{"formula": "Cd2Zn3S3Se2", "sg": "R3m", "xc": "PET-OMat-S (machine-learned potential)", "compression modulus [GPa]": 56}
{"formula": "Al₂GaInSb₄", "sg": "I4̄2m", "xc": "GGA-PBE", "compression modulus [GPa]": 45}
{"formula": "In2Ga2AlAs5", "sg": "Cm", "xc": "MACE-MPA-0 (machine-learned potential)", "compression modulus [GPa]": 59}
{"formula": "Ga₂Al₂P₃As", "sg": "Amm2", "xc": "GGA-PBEsol", "compression modulus [GPa]": 82}
{"formula": "Co₄Rh", "sg": "I4/m", "xc": "PET-OMat-S (machine-learned potential)", "compression modulus [GPa]": 143}
{"formula": "Si₅Ge₂C", "sg": "P4̄2m", "xc": "LDA", "compression modulus [GPa]": 108}
{"formula": "MgCdAlIn3S8", "sg": "R3m", "xc": "PET-OMAD-S (machine-learned potential)", "compression modulus [GPa]": 72}
{"formula": "In2Al2AsPSb2", "sg": "Pm", "xc": "GGA-PBE", "compression modulus [GPa]": 50}